Calculated properties

WC gives Pd$_{2}$ScLi (#123) (remark: doubtful: the cell and its end members may not have kept one structure) an energy of mixing from ScPd and LiPd in the Pm-3m structure of -70.95 meV/atom.